Q: What does r2SCAN give for V4C2PS in No. 187?
A: The a-axis lattice constant is 3.092 Å and the lattice constant c is 10.74 Å.

Q: What does PBEsol give for Ta3WN4 in No. 5?
A: The formation enthalpy is -1.05 eV/atom.